Calculated properties

trigonal As4In2N3Sb3 [P3m1, no. 156] / r²SCAN+SOC / DOS near E_F (about ±0.4 eV): 0.404 states/eV per atom